Calculated properties

* RbKSi<sub>4</sub>O<sub>9</sub> in P-1: r2SCAN average surface energy of the equilibrium crystal shape 0.40 J/m^2, surface area fraction of the dominant form on the equilibrium crystal shape 42 %, equilibrium morphology flatness 1.01, Wulff shape elongation 2.7, sphericity of the equilibrium crystal shape 0.73, formation energy of a 5 nm nanoparticle -2.763 eV per atom
* MoSi<sub>7</sub>Se<sub>8</sub>S<sub>7</sub>Cl in P1: r2SCAN+rVV10 density 3.34 g/cm³, energy relative to the most stable decomposition products 114 meV/atom, E<sub>coh</sub> 4.07 eV per atom
* PdO2 in Pnnm: r2SCAN+rVV10 shear elastic modulus 93 GPa, E 243 GPa
* CoSn<sub>4</sub> in Ccce: r2SCAN (remark: the magnetic order is undecided) total magnetic moment per atom 0.00 μB/atom
* Cs3BiO in Cm, (11-1) surface: r2SCAN+rVV10 (remark: may be polar) surface energy per unit area 0.32 J/m^2
* Zn2GaPN4 in I-4: HSE06 computed smallest direct gap 4.46 eV, bandgap calculated with spin–orbit coupling (SOC) 3.93 eV
* SbB<sub>3</sub>S<sub>6</sub> in P-1: r2SCAN+rVV10 total magnetic moment per atom 0.00 μB/atom
* Ti<sub>15</sub>Sn<sub>4</sub>WO<sub>40</sub> in P1: r2SCANh bandgap calculated with spin–orbit coupling (SOC) 1.12 eV, energy relative to the most stable decomposition products 39 meV/atom
* HgOS in P1: r2SCAN+rVV10 density 7.18 g/cm³, energy relative to the most stable decomposition products 32 meV/atom, E<sub>coh</sub> 2.96 eV per atom
* LaAl2N3 in Cmc21: r2SCAN bulk modulus B<sub>0</sub> 159 GPa
* Pb<sub>8</sub>Ti<sub>15</sub>MoO<sub>40</sub> in Pm: r2SCANh enthalpy of formation -2.76 eV per atom
* Li<sub>4</sub>Ca<sub>3</sub>Si<sub>2</sub>N<sub>6</sub> in C2/m: r2SCAN+rVV10 atomic volume 11.0 Å^3/atom